We ran DFT-r2SCAN on In48Li16NNa8 (Fmmm, #69) (nonmagnetic calculation) and found that its volumetric mass density is 5.56 g/cc, its E_coh is 2.35 eV/atom and its electronic density of states at the Fermi level N(EF) is 0.253 per eV per atom. When LaPdSb (P63/mmc, #194) is calculated with r2SCAN, harmonic, the lowest zone-center optical phonon frequency from r2SCAN (imaginary modes shown as negative) is -27 cm⁻¹, the highest Γ-point phonon frequency without LO-TO splitting (r2SCAN) is 183 cm⁻¹, the DFT (r2SCAN) frequency of the lowest-lying period-doubling lattice mode (imaginary taken as negative) is 34 cm⁻¹, the max. imag. phonon freq. (r2SCAN, listed as negative, 0 if none) is -27 cm⁻¹ and the maximum phonon energy ħω_max (r²SCAN) is 195 cm⁻¹.